Compound	Symmetry	Functional	Imaginary part of the interband dielectric function averaged over 800–2500 nm	Spectrally averaged (700–1350 nm) volume-normalised absorption of a small nanosphere in water [μm² per μm³]	Spectrally averaged (400–700 nm) volume-normalised absorption of a small nanosphere in water [μm² per μm³]
Fe₇Ni₅	P4/mmm, no. 123	r²SCAN	15.5	5.6	13.8